First-principles data

According to B2GP-PLYP-D3(BJ)//ωB97X-D3(BJ), the gas-phase electron-impact dissociative ionization (SiCl3)2O + e⁻ → SiCl3OSiCl2⁺ (rearranged) + Cl + 2e⁻ (parent molecule: hexachlorodisiloxane) (remark: not checked against measurements) has a thermochemical threshold energy at 0 K of 11.90 eV.
At the ωB97M-V//ωB97X-D3(BJ) level, the gas-phase dissociative ionization e⁻ + TiClBr2 → TiBr2⁺ + Cl + 2 e⁻ (remark: not checked against measurements) shows a thermochemical threshold energy at 0 K of 12.42 eV.